Simulation summary

CaMgGe in F-43m was studied in r2SCAN meta-GGA, where its harmonic mean of the directional hole effective masses equals 0.995 mₑ.
Within r2SCAN meta-GGA, ZrSnGe2O8 in Imm2 is found to have a harmonic mean of the directional hole effective masses of 1.605 mₑ.
rhombohedral Al$_2$SeS in R3m was studied in r2SCAN+rVV10, where its harmonic mean of the directional hole effective masses equals 0.587 mₑ.
trigonal LaCsSe$_2$ in P$\bar{3}$m1 was studied in GGA-PBEsol, where its harmonic mean of the directional hole effective masses equals 0.626 mₑ, its polycrystalline shear modulus in the Voigt-Reuss-Hill approximation equals 16.42 GPa, its polycrystalline Young's modulus (Hill) equals 42.27 GPa, its elastic constant C$_{11}$ equals 57.69 GPa and its elastic constant C$_{12}$ equals 23.68 GPa.
Within DFT-LDA, cubic RuTaP in F$\bar{4}$3m is found to have a harmonic mean of the directional hole effective masses of 0.613 mₑ.
RbCd2BO3BrCl in R3 was studied in r2SCAN+D3(BJ), where its harmonic mean of the directional hole effective masses equals 2.190 mₑ, its ω$_{max}$(Γ) of the simulation cell equals 1248 cm-1 and its enthalpy of mixing ΔH$_{mix}$ from the R32 end members RbCd$_2$BO$_3$Br$_2$ and RbCd$_2$BO$_3$Cl$_2$ equals -0.571 meV/atom.
cubic SnHfMg$_4$O$_8$ in F$\bar{4}$3m was studied in MGGAC (remark: doubtful), where its harmonic mean of the directional hole effective masses equals 1.139 mₑ.
Within MS-PBEl, orthorhombic CuSrBaLiO$_4$ in Pmmm is found to have a harmonic mean of the directional hole effective masses of 1.097 mₑ.